Computed values

| compound | space group | system | method | remark | result |
|---|---|---|---|---|---|
| θ-Al2O3 | No. 12 | magnesium substitutional on aluminum adjacent to a silicon substitutional on aluminum, energetically preferred configuration in each charge state | r²SCAN | not checked against measurements | P_min (q = 0), lowest principal value of the elastic dipole tensor Pij (P > 0 for expansion) 0.4 eV; second-largest principal component of the elastic dipole tensor for charge state 0 (positive if the defect expands the lattice) 4.6 eV; highest principal component of the elastic dipole tensor, P_max (charge state 0, positive for expansion of the host) 5.5 eV |
| rutile GeO2 | - | chlorine substitutional on oxygen adjacent to an oxygen vacancy, at the energy minimum of the migration path | r²SCAN | not checked against measurements | minimum eigenvalue of the elastic dipole tensor P(q = +1), electron chemical potential at the VBM (positive for a defect that expands the host) -2.0 eV; intermediate principal value of the elastic dipole tensor (positive = expansive) for charge state +1, Fermi level at the VBM 13.3 eV; largest principal value of the elastic dipole tensor in charge state +1 with the Fermi level at the VBM (positive for lattice expansion) 20.4 eV |